We ran optB88-vdW//rev-vdW-DF2 on NO adsorbed on Ru(0001) precovered with 1.3 PhEt per nm² (1.59 nm² cell, PhEt: ethylbenzene) (remark: the same calculation in rev-vdW-DF2 missed its lab check on clean surfaces; the clean surface's cell may differ in width) and found that its ΔE_ads relative to the clean surface (positive = weaker adsorption) is -0.08 eV.
When Cu(hfac)2 adsorbed on Al-terminated θ-CuAl2(001) precovered with 2.7 C2H5 per nm² (1.83 nm² cell, hfac: hexafluoroacetylacetonate) is calculated with r²SCAN+rVV10//rev-vdW-DF2 (remark: the same calculation in rev-vdW-DF2 missed its lab check on clean surfaces; the surface itself rearranges; it may split as it lands; it binds differently on the clean surface), the ΔE_ads relative to the clean surface (positive = weaker adsorption) is 0.21 eV.